Simulation summary

PBEsol+D3(BJ) run on orthorhombic ordered MgSn0.5Si0.5N2 (space group Ama2, orthorhombic) (remark: doubtful: it includes the strain energy of another functional's geometry) finished: relative energy E_rel (reference: I-42m ordering) = 38.99 meV atom⁻¹
HSE12s run on monoclinic Ag3AlS4 (space group Pc, monoclinic) (remark: doubtful: it includes the strain energy of another functional's geometry) finished: relative energy E_rel (reference: I-42m ordering) = 4.813 meV atom⁻¹